Calculated properties

compound; symmetry; functional; remark; result; lab value
Sc5PtSb3; P63/mcm, no. 193; MACE-MPA-0 (machine-learned potential); -; "Hill shear modulus 39.96 GPa; Hill-averaged Young's modulus 101.4 GPa; elastic constant C11 143.8 GPa; elastic constant C12 61.20 GPa; elastic constant C13 41.04 GPa; elastic constant C33 99.72 GPa"; -
MgSn5O6; Cm, no. 8; SevenNet-l3i5+D3(BJ) (machine-learned potential); doubtful: the cell is unstable against strain in DFT; "Hill shear modulus 18.83 GPa; Hill-averaged Young's modulus 48.08 GPa; Hill-averaged Poisson ratio 0.276; isotropic aggregate V_P 3.285 km/s; polycrystalline transverse sound velocity 1.826 km/s; elastic Debye temperature θ_D 233.2 K"; -
ScAlO3 (scandium orthoaluminate); Cm, no. 8; MACE-MPA-0+D3(BJ) (machine-learned potential); -; "Hill shear modulus 77.64 GPa; Hill-averaged Young's modulus 195.4 GPa; Hill-averaged Poisson ratio 0.259; isotropic aggregate V_P 7.940 km/s; polycrystalline transverse sound velocity 4.531 km/s; elastic Debye temperature θ_D 683.9 K"; "ScAlO3 (Pnma): longitudinal speed of sound = 9.25 km/s (polycrystal, bulk density 4.15 g/cm3); ScAlO3 (perovskite, Pnma): shear modulus = 140 GPa (isotropic aggregate value), transverse speed of sound = 5.72 km/s (isotropic aggregate value)"
diamond cubic Si; Fd-3m; GFN1-xTB (tight binding); -; "Hill shear modulus 47.10 GPa; Hill-averaged Young's modulus 119.0 GPa; elastic constant C11 129.4 GPa; elastic constant C12 61.32 GPa; elastic constant C44 58.53 GPa; Hill-averaged Poisson ratio 0.264"; shear modulus = 66.7 GPa (298 K, Voigt-Reuss-Hill average), Young's modulus = 165 GPa (single crystal, whisker), C11 = 166 GPa (single crystal, 300 K), C12 = 63.94 GPa (diamond, single crystal), C44 = 79.59 GPa (diamond cubic, single crystal), Poisson's ratio = 0.22 (diamond, single crystal)